Q: What does transition-state theory on r2SCAN+rVV10 (no better than guessing on published processes) give for the initial uptake of bis(ethylcyclopentadienyl)ruthenium after the inhibitor acetic acid (100 Pa; a full layer wherever it stays) on uncovered Ru(0001) vs. NH2/NH-terminated amorphous Si3N4 (4.3 and 4.3 per nm² respectively) (precursor pressure of 10 Pa) (remark: this method missed its lab check on sticking probabilities; first steps on ideal surfaces, not a film's selectivity; one patch of a glass that a learned potential made; the slab has a lower form; this approach missed its lab check on selectivity; uptake on Ru(0001) is rough; uptake on Si3N4 may be too low)?
A: The log10 of the uptake rate ratio of Ru(0001) to Si3N4 at 150 °C is -7.8, the log10 of the uptake rate ratio of Ru(0001) to Si3N4 at 250 °C is -6.3 and the log10 of the uptake rate ratio of Ru(0001) to Si3N4 at 350 °C is -5.3.